We ran RPBE on rescaled r2SCAN geometries on a freestanding (100) thin film (t = 1.1 nm) of CuAl$_2$ (space group I4/mcm) (atomic layers: 11, termination: Al on both faces, as-cut spacing to next Al layer: 1.09 Å, adsorbate: ordered Cl on top face, coverage: 3.5 atoms/nm², temperature: 300 K, transport direction: [010]) (remark: not checked against measurements; partly reconstructed from the ideal cut) and found that its ballistic conductance per width is 10.5 G₀/nm, its ballistic conductance per cross-sectional area is 0.725 ×10¹⁵ S/m², its ratio to the bulk's ballistic conductance per area is 0.769, its ratio to the bulk's conductivity (at the same constant relaxation time) is 0.585 and its ratio to the clean film's ballistic conductance (along the same crystal direction) is 0.823.

We ran DFT (r2SCAN) on a free-standing 3.11 nm thick (10-10) film of Re (space group P63/mmc) (26 atomic layers, both faces Re-terminated and cut 0.80 Å above the next layer, 300 K, current along [1-210]) (remark: not checked against measurements) and found that its ballistic conductance per width is 38.3 G₀/nm, its ballistic conductance per cross-sectional area is 0.955 ×10¹⁵ S/m², its ratio to the bulk's ballistic conductance per area is 0.859 and its ratio to the bulk's conductivity (at the same constant relaxation time) is 0.702.